Simulation summary

Compound & Symmetry & Method & Mixing enthalpy with respect to R-3m AgAlO$_2$ and R-3m AgScO$_2$ [meV/atom] \\
\hline
silver scandium aluminum oxide Ag$_3$Sc$_2$AlO$_6$ & C2/m, monoclinic & DFT-LDA & 25.55 \\